Computed values

Crystal	Space group	System	Theory	Remark	Oxygen 1s core-electron binding energy minus its value at the same site in the defect-free lattice [eV]	O 1s BE shift referenced to the mean over O sites in the pristine host [eV]
InGaZnO4 (indium gallium zinc oxide)	P2/m	Al_Ga–Vac_O pair, Ga and Zn ordered in rows, charge 0, on the O site with 2 Ga at 1.88 to 2.15 Å and 2 Zn at 1.97 Å, atom: O with 1 Al at 1.76 Å, 2 Zn at 2.00 to 2.01 Å and 1 Ga at 2.23 Å, 1.8 Å from the defect	HSE06 ΔSCF on r2SCAN geometries	such values missed their lab check	-0.05	0.02